Calculated properties

Q: What does r2SCAN+rVV10 with HSE06 band edges give for the NaMgAs(001) (P4/nmm)/HfGeO4(001) (I41/a) heterojunction?
A: The E_v(film) - E_v(substrate) is 5.22 eV and the E_c(film) - E_c(substrate) is 0.735 eV.

Task: estimate the r2SCAN+rVV10 result for AlInN2(100) (Pmc21) [wurtzite (11-20)] with a ZnGa2Se4(100) (I-4) overlayer.
Answer: ideal work of separation (W_sep) 0.479 J m-2, shortest interfacial contact distance 2.50 Å and potential step due to the interface dipole -0.464 eV

Q: What does HSE06+SOC give for the GaAs0.375Sb0.625–In0.25Ga0.75As heterointerface, coherently strained to (110)-oriented GaAs0.375Sb0.625?
A: The E_c(second layer) - E_c(first layer) is -0.599 eV, the E_v(first layer) - E_v(second layer) is 0.368 eV, the calculated bandgap of the first layer is 0.607 eV and the calculated bandgap of the second layer is 0.377 eV.

Q: What does r2SCAN+rVV10 give for LiTa3O8(110) (C2/c) with a Mo(110) (Im-3m) overlayer, fit 2?
A: The shortest interfacial contact distance is 2.07 Å and the potential step due to the interface dipole is -1.17 eV.

Q: What does DFT (r2SCAN) give for MgNb on an a-Al2O3 substrate (remark: a learned potential made the glass; this method failed a lab check: effective work function on HfO₂)?
A: The EWF is 3.36 eV.

Task: estimate the DFT (r2SCAN) result for AlSc on an a-Al2O3 substrate (remark: a learned potential made the glass; this method failed a lab check: effective work function on HfO₂).
Answer: EWF 3.53 eV

Task: estimate the r2SCAN+rVV10 with HSE06 band edges result for the ZnTe(100) (F-43m)/LaCuO2(01-12) (R-3m) heterojunction.
Answer: E_v(film) - E_v(substrate) 1.61 eV and E_c(film) - E_c(substrate) -0.173 eV

Task: estimate the r2SCAN+rVV10 result for ZrSe2(0001) (P-3m1) with a Gd2BiO2(001) (I4/mmm) overlayer.
Answer: shortest interfacial contact distance 2.77 Å and potential step due to the interface dipole -1.22 eV

Task: estimate the r2SCAN+rVV10 with HSE06 band edges result for a ZrTe3(001) (P21/m) contact to MgF2(100) (P42/mnm) (remark: this method failed a lab check: a barrier's change between two metals on one substrate).
Answer: E_c − E_F at the interface 3.26 eV and E_F − E_v at the interface 6.38 eV

Task: estimate the HSE06+SOC result for the In0.4375Ga0.5625As0.3125Sb0.6875–In0.1875Al0.0625Ga0.75Sb heterointerface, coherently strained to (001)-oriented In0.375Al0.625Sb (remark: a layer has next to no gap).
Answer: E_v(first layer) - E_v(second layer) -0.0376 eV and calculated bandgap of the second layer 0.239 eV

Q: What does r2SCAN+rVV10 give for I-42d AgGaTe2(101) on P63mc ZnO(11-20)?
A: The ideal work of separation (W_sep) is 0.642 J m-2, the shortest interfacial contact distance is 1.92 Å and the potential step due to the interface dipole is -0.378 eV.

Q: What does r2SCAN+rVV10 with HSE06 band edges give for a ZrSe3/WS2 heterobilayer (remark: this method failed a lab check: barrier for holes)?
A: The E_v(bottom layer) - E_v(top layer) is -0.0264 eV.

Task: estimate the r2SCAN+rVV10 result for F-43m InSb(110) on Pnma CaSc2O4(001).
Answer: ideal work of separation (W_sep) 0.660 J m-2, shortest interfacial contact distance 2.16 Å and potential step due to the interface dipole 0.610 eV

Task: estimate the RPBE result for SrNi5P2 [Immm] (compare: mixture).
Answer: volume V from the Hammer–Hansen–Nørskov functional (RPBE) 14.36 Å³/atom, RPBE formation energy -0.529 eV/atom and maximum local magnetic moment (RPBE) 0.00 μB

Q: What does r2SCAN+rVV10 give for Fd-3m Fe3O4(100) on Im-3m Na(100)?
A: The ideal work of separation (W_sep) is 1.81 J m-2, the shortest interfacial contact distance is 2.19 Å and the ΔΦ (film relative to the substrate) is 2.19 eV.

Q: What does r2SCAN+rVV10 give for ThS2(001) (Pnma) with a Pt(111) (Fm-3m) overlayer (remark: this method failed a lab check: work of separation)?
A: The ideal work of separation (W_sep) is 2.16 J m-2.